DFT results

HSE06 gives Mg on Ga's site next to O on N's site in wurtzite GaN (P63mc) (remark: shallow levels aren't counted) a most favorable charge state for all E_F from VBM to CBM of 0 e.